formula & space group & system & functional & remark & result \\
\hline
CrRu$_{3}$ & Pm$\bar{3}$m, cubic & +2.4% strain along the [001] axis, no transverse cell relaxation & LAK & - & density of states within about 0.2 eV of the Fermi level 1.089 states/eV per atom; mean Fermi velocity 4.332 10⁵ m/s; energy relative to the unstrained cell 9.026 meV/atom; uniaxial stress, positive in tension 8.876 GPa \\
Ni$_{3}$P$_{2}$ & P$\bar{4}$m2, tetragonal & +3% strain along the [100] axis, no transverse cell relaxation & r2SCAN+rVV10 & - & density of states within about 0.2 eV of the Fermi level 0.741 states/eV per atom; energy relative to the unstrained cell 7.176 meV/atom; uniaxial stress, positive in tension 6.137 GPa \\
TaS2 & R-3m & at 4 GPa & M06-SX & - & density of states within about 0.2 eV of the Fermi level 0.321 states/eV per atom; mean Fermi velocity 7.892 10⁵ m/s \\
Cu$_{7}$Ag$_{2}$ & P$\bar{3}$1m, trigonal & - & DFT-r2SCAN & - & density of states within about 0.2 eV of the Fermi level 0.241 states/eV per atom \\
AlB$_{3}$As$_{4}$ & R3m, rhombohedral & uniaxial strain ∥ [1$\bar{1}$00]: +3% & GFN1-xTB (tight binding) & - & density of states within about 0.2 eV of the Fermi level 0.036 states/eV per atom; energy relative to the unstrained cell 7.905 meV/atom; uniaxial stress, positive in tension 5.637 GPa \\
Rh$_{3}$Co & Pm$\bar{3}$m, cubic & uniaxial strain ∥ [110]: -0.75% & DFT-PBEsol & - & density of states within about 0.2 eV of the Fermi level 1.529 states/eV per atom; mean Fermi velocity 3.350 10⁵ m/s; spin polarisation near the Fermi level 3.56 %; largest spin moment on one atom 1.762 μB; magnetocrystalline anisotropy (positive for an easy axis) 0.000 meV/atom; magnetocrystalline anisotropy per volume (positive for an easy axis) -0.003 MJ/m³ \\
SrNa$_{4}$CSe & P$\bar{6}$m2, no. 187 & - & DFT-PBEsol & - & density of states within about 0.2 eV of the Fermi level 0.226 states/eV per atom \\
Sr$_{4}$Ni$_{3}$Sb & Pmm2, orthorhombic & - & MS1 & - & density of states within about 0.2 eV of the Fermi level 0.596 states/eV per atom \\
Ga$_{2}$AlBP$_{3}$Sb & P3m1, trigonal & biaxial ε$_{∥}$ = +1.5%, (0001) plane & r2SCAN+D3(BJ) & - & density of states within about 0.2 eV of the Fermi level 0.103 states/eV per atom \\
NiPd$_{5}$Si$_{3}$ & I$\bar{4}$m2, tetragonal & - & DFT-PBEsol & - & density of states within about 0.2 eV of the Fermi level 0.492 states/eV per atom; elastic constant C11 253.4 GPa; elastic constant C12 142.5 GPa; elastic constant C13 144.3 GPa; elastic constant C33 266.1 GPa; elastic constant C44 45.49 GPa \\
β-WB & Cmcm & +2.4% biaxial strain in the (001) plane & AM05 & - & density of states within about 0.2 eV of the Fermi level 0.446 states/eV per atom; mean Fermi velocity 6.334 10⁵ m/s \\
HfZr$_{5}$GaSb$_{2}$ & Amm2, orthorhombic & - & HISS+SOC & - & density of states within about 0.2 eV of the Fermi level 0.269 states/eV per atom \\
NbAg3 & P4/nmm & -1% uniaxial strain along [001] & DFT (LDA) & - & density of states within about 0.2 eV of the Fermi level 0.426 states/eV per atom; energy relative to the unstrained cell 0.646 meV/atom; uniaxial stress, positive in tension -1.261 GPa \\
ZrWSe$_{4}$ & P2/m, monoclinic & - & DFT-HSE06 & - & density of states within about 0.2 eV of the Fermi level 0.431 states/eV per atom \\
CaCo$_{2}$Si$_{2}$ & I4/mmm, tetragonal & - & MS0 & - & density of states within about 0.2 eV of the Fermi level 0.307 states/eV per atom \\
SrNiRuGe$_{2}$ & I$\bar{4}$m2, tetragonal & biaxial ε$_{∥}$ = +1.6%, (100) plane & DFT-r2SCAN & - & density of states within about 0.2 eV of the Fermi level 0.327 states/eV per atom; energy relative to the unstrained cell 3.995 meV/atom; mean in-plane stress, positive in tension 2.229 GPa \\
Ni$_{2}$PtSi & Pmc2$_{1}$, orthorhombic & in the unit cell of Ni$_{2}$GeSi & DFT-PBEsol & doubtful: the average over energy may be far from the value at the Fermi level itself, and can even change the other way & density of states within about 0.2 eV of the Fermi level 0.449 states/eV per atom \\
PtNiSi & P4/nmm, tetragonal & - & AM05+SOC & - & density of states within about 0.2 eV of the Fermi level 0.115 states/eV per atom \\
CoTi2Si2 & C2/m & - & optB88-vdW & - & density of states within about 0.2 eV of the Fermi level 0.779 states/eV per atom \\
AlB2-type TiB$_{2}$ & P6/mmm, hexagonal & - & r2SCAN+rVV10 & - & density of states within about 0.2 eV of the Fermi level 0.129 states/eV per atom \\
Zn2N & P42/mnm & - & DFT-PBEsol & - & density of states within about 0.2 eV of the Fermi level 0.428 states/eV per atom \\
TiWV$_{2}$C$_{4}$ & C2/m, monoclinic & - & DFT-r2SCAN & - & density of states within about 0.2 eV of the Fermi level 0.431 states/eV per atom; shear modulus (Hill average) 226.8 GPa; Young's modulus (Hill average) 550.6 GPa; Poisson's ratio (Hill average) 0.214; longitudinal speed of sound in a polycrystal 8.671 km/s; transverse speed of sound in a polycrystal 5.231 km/s \\
Cu4CoAl5 & P4/mmm & - & DFT-r2SCAN & - & density of states within about 0.2 eV of the Fermi level 0.195 states/eV per atom; spin polarisation near the Fermi level 5.50 %; largest spin moment on one atom 0.919 μB \\
Mn$_{2}$Fe$_{3}$Ga$_{3}$ & Pmmm, orthorhombic & - & OFR2 & - & density of states within about 0.2 eV of the Fermi level 0.576 states/eV per atom; spin polarisation near the Fermi level -29.71 %; largest spin moment on one atom 2.856 μB \\